formula; symmetry; functional; density [g/cm³]; energy above competing phases [meV/atom]; cohesive energy [eV/atom]; states at Fermi level [per eV per atom]
hexagonal TiZr₃B₈; #191; r2SCAN; 5.74; 14; 7.00; 0.11